{"compound": "TaW3Se5Te3", "space_group": "P3m1, No. 156", "method": "r2SCAN+rVV10", "lattice parameter along the a axis [Å]": 3.422, "unit-cell edge length c [Å]": 26.97}
{"compound": "Mn2CoNi9", "space_group": "P4/mmm", "method": "GGA-PBEsol", "near-Fermi-level density of states (DOS, window half-width ≈ 0.4 eV) [states/eV per atom]": 1.148, "spin polarization ratio near the Fermi energy [%]": -25.88, "max. atomic spin moment m_s [μ_B]": 3.183}